{"compound": "tetragonal strontium lead hafnium oxide (SrPbHf2O6)", "space_group": "P4/mmm", "method": "SevenNet-0 (machine-learned potential)", "remark": "without LO-TO splitting", "top zone-centre optical mode [cm^-1]": 760}
{"compound": "tetragonal CO2 (carbon dioxide)", "space_group": "P42/mnm", "system": "at 1.5 gigapascals", "method": "GLLB-SC", "remark": "doubtful", "hole effective mass (harmonic mean over directions) [m_e]": 2.324}
{"compound": "TiW3CN3", "space_group": "P3m1", "method": "rSCAN", "N(E) within ~0.2 eV of E_F [states/eV per atom]": 0.418}
{"compound": "monoclinic Al2Si2O7", "space_group": "P21/m", "method": "AM05", "calculated minimum direct band gap [eV]": 4.548}